Calculated properties

Crystal; Symmetry; Functional; Remark; Result
C20H24CuN18O8; P-1; r2SCAN+rVV10; -; cell volume per atom 9.6 Å^3/atom
K2Se3; Cmc21; r2SCAN+rVV10; -; me* 0.50 m_e
C8H8O2; P-1; r2SCAN+rVV10; -; me* 2.30 m_e
Y2Ni2B2CN; P4mm; r2SCAN meta-GGA; metallic, and in good metals electrons carry most of the heat; "Pugh's ratio B/G 1.76; longitudinal acoustic velocity 7.18 km/s; shear wave velocity 4.08 km/s; Debye-averaged speed of sound 4.54 km/s; Debye temp. 595 K; κL,min 1.7 W/m·K"